Simulation summary

* Pb₂HgZnSe₄ (Pm): r²SCAN density ρ 6.502 g/cc, average nearest-neighbor distance 2.610 Å, a-axis lattice constant 6.632 Å, length of lattice vector b 4.181 Å, unit-cell parameter c 9.177 Å, lattice angle β of the conventional cell 91.14 deg